DFT results

Crystal & Space group & Case & Theory & Remark & Activation energy for V-vacancy-mediated diffusion at equilibrium under V-rich conditions, referenced to the most stable site [eV] & Equilibrium Ea for V-vacancy-assisted diffusion from the ground-state site, N-rich [eV] \\
\hline
divanadium nitride (V2N) & P-31m, No. 162 & antimony impurity atoms dissolved, rich limits set by the pure elements or spontaneous vacancies, ignoring other compounds & RPBE on r²SCAN geometries & the same calculation in r2SCAN missed its lab check; this route is in doubt & 4.42 & 3.15 \\